Calculated properties

Q: What does PBEsol ΔSCF on r2SCAN+rVV10 geometries give for a surface Hf atom (bonded to 6 O, and to N of the adsorbate; 1.0 Å below the adsorbate-free surface's top heavy atom) beside reacted ZrCp(NMe2)3 (turned into C11H24N3Zr (with H from the slab, on Hf and O)) on hydroxylated m-HfO2(001) at a bridging OH coverage of 7.6 nm⁻² (coverage 0.95 per nm²) (remark: its lab check passed, but had no case like this; other products may be lower; less sure for a transition metal in a compound)?
A: The Hf 4f7/2 binding energy shift relative to the substrate peak is 0.11 eV.

Q: What does PBEsol ΔSCF on r2SCAN+rVV10 geometries give for a Hf atom (in Cl2Hf; bonded to 2 Cl, and to 3 Ta of the surface) of reacted HfCl4 (split into Cl2Hf (on Ta) and 2 × Cl (on Ta)) on bare θ-TaN(0001), ending in Ta (coverage 1.12 per nm²) (remark: not checked against measurements; the surface is metastable, as it has a lower form; other products may be lower; less sure for a transition metal in a compound)?
A: The XPS chemical shift of Hf 4f7/2 vs. Hf bonded to 4 Cl in HfCl4(g) (adsorbate-free surface work function added) is -3.98 eV.

Task: estimate the r2SCAN ΔSCF on r2SCAN+rVV10 geometries result for a Hf atom (bonded to 4 N, and to N of the surface) of intact adsorbed Hf(NEtMe)4 on TiN(100) (clean surface) (coverage 0.56 per nm²) (remark: not checked against measurements; less sure for a transition metal in a compound).
Answer: core-level Hf 4f7/2 binding-energy shift (relative to Hf bonded to 4 N in gaseous Hf(NEtMe)4, after adding the adsorbate-free surface's work function) -1.29 eV, initial-state part of the Hf 4f7/2 shift (relative to Hf bonded to 4 N in gaseous Hf(NEtMe)4, after adding the adsorbate-free surface's work function) 1.18 eV and final-state (screening) part of the Hf 4f7/2 shift (relative to Hf bonded to 4 N in gaseous Hf(NEtMe)4, after adding the adsorbate-free surface's work function) -2.47 eV

Q: What does PBEsol ΔSCF on r2SCAN+rVV10 geometries give for a Hf atom (in C6H17HfN3; bonded to 3 N, and to 2 N of the surface) of reacted Hf(NMe2)4 (split into C6H17HfN3 (on N and Si), H (on N) and C2H6N (on Si)) on bare β-Si3N4(10-10) (coverage 0.76 per nm²) (remark: not checked against measurements; other products may be lower; less sure, as electrons probably drifted into a level that the hole pulls down; less sure for a transition metal in a compound)?
A: The XPS chemical shift of Hf 4f7/2 with respect to Hf bonded to 4 N in TDMAHf vapor is 1.82 eV.